Calculated properties

- CrFe2AlB4 (space group Pmmm): PBEsol net magnetization 0.31 μ_B/atom
- Cs2NaO8TlW2 (space group P3m1): HSE06 formation energy from the elements -2.04 eV per atom